CoNi₂Ga (P4/mmm, No. 123), uniaxial strain ∥ [001]: -2%; hybrid DFT (HSE06) (remark: doubtful); energy relative to the unstrained cell: 1.104 meV/atom; uniaxial stress, positive in tension: -2.254 GPa